DFT results

Calculations on the reaction O-H* + Hf(NEtMe)4 → O-Hf(NEtMe)3* + HNEtMe (Hf(NEtMe)4 = tetrakis(ethylmethylamido)hafnium) at a full inhibitor layer of trimethoxy(propyl)silane (bound by Si(nPr)(OMe)3 + H* → SiC5H13O2* + CH4O; 2.8 per nm²), less one molecule per cell, on amorphous SiO2 with 4.1 OH/nm² (1.45 nm² cell, gas at 10 Pa) with transition-state theory on ωB97M-V//r2SCAN+rVV10 (remark: not checked against measurements; one patch of a glass that a learned potential made; the slab has a lower form; with estimated vibrations) yield a k_B T² d ln k_des/dT for the gaseous product at 250 °C of 0.81 eV and a log10[k_des(product) (s⁻¹)] at 250 °C of 10.2.